At the DFT-r2SCAN level, a neutral S vacancy (site 1 of 4) in Ca2GeS4 (P21) (28-atom cell, from the pure elements) shows a formation enthalpy of 2.07 eV.

At the DFT-r2SCAN level, a neutral native Cu interstitial in Ag2CuAl2 intermetallic (R-3m) (35-atom cell, from the pure elements) (remark: doubtful: the cells may differ in a second way, such as a distortion that only some of them made, so their differences needn't come from the stated change) shows a formation enthalpy of 0.54 eV.

According to DFT-PBEsol, the iron boride FeB4 (Pnnm) has a density of electronic states g(E) within roughly 0.4 eV on either side of the Fermi level of 0.351 states/eV per atom, a modulus of rigidity (Hill average) of 197.4 GPa, an isotropic Young's modulus in the Voigt–Reuss–Hill (VRH) scheme of 483.1 GPa, a VRH Poisson's ratio of 0.223, a polycrystalline longitudinal sound velocity of 10.87 km s⁻¹ and a polycrystalline transverse sound velocity of 6.490 km s⁻¹.

At the DFT-HSE06 level, Cl substituting for S (site 5 of 6) in HgZn5S6 (P3m1) (1 in 24) shows a calculated widest gap in the density of states around EF of 1.724 eV and a calculated HOMO-LUMO energy gap ΔEHL of 0.000 eV.